First-principles data

* Cd2Pb2S3Se (R3m): MACE-MPA-0 (machine-learned potential) ΔEf -0.52 eV per atom
* AlYAg2 (Fm-3m): PET-OMat-S (machine-learned potential) ΔEf -0.34 eV per atom
* Mo2S5Se3Ti2 (Cm): GFN1-xTB (tight binding) average DOS within approximately ±0.4 eV of the Fermi level 0.740 states/eV per atom
* WPd4 (I4/m): PET-OMAD-S (machine-learned potential) arithmetic mean of the Voigt and Reuss shear moduli 90.44 GPa, Hill-averaged Young's modulus 240.3 GPa, elastic stiffness coefficient c11 329.9 GPa, elastic stiffness coefficient c12 162.7 GPa, elastic stiffness coefficient c13 200.2 GPa, elastic stiffness coefficient c33 321.7 GPa
* AgMg2Ru (P4/mmm): HSE12s cell volume per atom 16.0 A^3/atom
* CrFePt6 (P4/mmm), 1 + 1 superlattice: PET-OMat-S (machine-learned potential) bulk modulus B0 184 GPa
* As2Ge2K4PSbSn2 (Cm), 1 + 1 superlattice: SevenNet-l3i5 (machine-learned potential) ΔEf -0.34 eV per atom
* CoNiPt2Ru2V2 (Pmmm), 1 + 1 superlattice: TM (remark: doubtful: it includes the strain energy of another functional's geometry) ΔEf -0.30 eV per atom
* Sr2Ca4SeTe5 (C2/m): HSE06 lattice parameter a 7.861 Å, b-axis lattice constant 13.62 Å, lattice parameter c 7.856 Å, volumetric mass density 4.407 g/cm3, mean nearest-neighbour (NN) spacing 3.142 Å, β (conventional cell) 109.5 °
* CoNi4Ir7 (Cmmm): PBEsol+DMFT long-time d-shell moment in the paramagnet (maximum over sites) 0.347 μ_B, largest instantaneous d-shell magnetic moment 1.524 μ_B, mass enhancement factor 1.300
* AuNiPdSn2 (P3m1): r²SCAN ΔEf -0.22 eV per atom
* Cr2W (Fd-3m): r²SCAN cell volume per atom 12.8 A^3/atom
* Cu5Mn (Amm2): r²SCAN (remark: not the ground state) ΔEf 0.03 eV per atom
* Hf2CuPd (Pmm2), 3 + 3 superlattice: MVS average DOS within approximately ±0.4 eV of the Fermi level 0.492 states/eV per atom
* AsLaRu2Si (I4mm): MACE-MPA-0 (machine-learned potential) elastic stiffness coefficient c44 69.68 GPa, frequency of the highest optical mode at Γ in the computed cell 328.8 1/cm, Poisson's ratio (Voigt–Reuss–Hill average) 0.263, longitudinal wave speed cL in a polycrystal 5.310 km s⁻¹, transverse sound velocity vt of the polycrystalline aggregate 3.013 km s⁻¹, Debye temperature from elastic wave velocities 378.6 K
* C3Hf4N3Y2 (P2/c), 2 + 2 superlattice: PET-OMat-S (machine-learned potential) bulk modulus B0 205 GPa
* Bi2Cs3K2Rb (P3m1): PET-OMAD-S (machine-learned potential) arithmetic mean of the Voigt and Reuss shear moduli 5.86 GPa, Hill-averaged Young's modulus 14.55 GPa, elastic stiffness coefficient c11 18.91 GPa, elastic stiffness coefficient c12 6.20 GPa, elastic stiffness coefficient c13 4.08 GPa, elastic stiffness coefficient c33 18.42 GPa
* Co2InMg (P4/mmm): PBEsol average DOS within approximately ±0.4 eV of the Fermi level 1.345 states/eV per atom
* MgIrRuCoC (Pmmm), 3 + 3 superlattice: PBEsol volumetric mass density 10.62 g/cm3, mean nearest-neighbour (NN) spacing 2.102 Å, lattice parameter a 3.753 Å, b-axis lattice constant 4.028 Å, lattice parameter c 12.06 Å, average bond length from Ru to its 2 closest atoms 2.003 Å
* Mo (Im-3m): TPSS average DOS within approximately ±0.4 eV of the Fermi level 0.662 states/eV per atom
* 1T-NbS2: r2SCAN+D3(BJ) cell volume per atom 19.3 A^3/atom
* PtRuV2 (Pmmm), 4 + 4 superlattice: r²SCAN average DOS within approximately ±0.4 eV of the Fermi level 1.062 states/eV per atom
* C2Cu2N2SSe (Pc), 2 + 2 superlattice: PET-OMAD-S (machine-learned potential) arithmetic mean of the Voigt and Reuss shear moduli 15.51 GPa, Hill-averaged Young's modulus 42.10 GPa, Poisson's ratio (Voigt–Reuss–Hill average) 0.357, longitudinal wave speed cL in a polycrystal 4.536 km s⁻¹, transverse sound velocity vt of the polycrystalline aggregate 2.140 km s⁻¹, Debye temperature from elastic wave velocities 274.7 K
* CHfNTi (C2/m): HSE06 average DOS within approximately ±0.4 eV of the Fermi level 0.243 states/eV per atom